First-principles data

| Formula | Space group | System | Functional | Result | lab value |
|---|---|---|---|---|---|
| ordered Mg₀.₅Cd₀.₅Te | #156 | at 2 GPa | PBEsol | lowest Γ-point phonon frequency excluding acoustic modes (imaginary reported as negative) 26.74 cm-1; average electronic part of the relative permittivity 6.884; mean long-wavelength refractive index 2.624 | - |
| ScInO₃ | #194 | at 3 GPa | PBEsol | lowest Γ-point phonon frequency excluding acoustic modes (imaginary reported as negative) 69.32 cm-1 | - |
| ZnGeN₂ | #160 | - | PBE | lowest Γ-point phonon frequency excluding acoustic modes (imaginary reported as negative) 119.9 cm-1 | - |
| ZrSnCa₂O₆ | #225 | at 15 GPa | PET-MAD-S 1.6+D3(BJ) (machine-learned potential) | lowest Γ-point phonon frequency excluding acoustic modes (imaginary reported as negative) -277.4 cm-1 | - |
| ordered Ti₀.₅Hf₀.₅O₂ | #65 | on the lattice of SnHfO4 | PBEsol | lowest Γ-point phonon frequency excluding acoustic modes (imaginary reported as negative) -275.9 cm-1; average electronic part of the relative permittivity 6.393; mean long-wavelength refractive index 2.528 | Ti0.5Hf0.5O2 (orthorhombic, Pbcn): refractive index = 2.2 (film, at 550 nm, annealed, XPS Hf:Ti 0.38:0.62) |
| NbSe₂ | - | two-dimensional (2D) nanosheet | PBE | lowest Γ-point phonon frequency excluding acoustic modes (imaginary reported as negative) 124.3 cm-1 | - |
| ReW₃ | #71 | - | PET-OMat-S (machine-learned potential) | lowest Γ-point phonon frequency excluding acoustic modes (imaginary reported as negative) 79.40 cm-1 | - |
| Bi₂ReBa | #119 | - | SevenNet-l3i5 (machine-learned potential) | lowest Γ-point phonon frequency excluding acoustic modes (imaginary reported as negative) -98.33 cm-1 | - |
| ordered Sn₀.₂₅Si₀.₇₅ | #115 | -1.5% biaxial strain in the (001) plane | LDA | lowest Γ-point phonon frequency excluding acoustic modes (imaginary reported as negative) 86.81 cm-1 | - |
| InAlP2 | P-4m2 | +0.8% biaxial strain in the (001) plane | r2SCAN | lowest Γ-point phonon frequency excluding acoustic modes (imaginary reported as negative) 108.8 cm-1 | - |
| NiNa₂O₂ | #71 | +1% uniaxial strain along [100] | LDA | lowest Γ-point phonon frequency excluding acoustic modes (imaginary reported as negative) 148.8 cm-1 | - |
| B₂NP | #156 | +0.5% uniaxial strain along [1-100] | LDA | lowest Γ-point phonon frequency excluding acoustic modes (imaginary reported as negative) 268.1 cm-1 | - |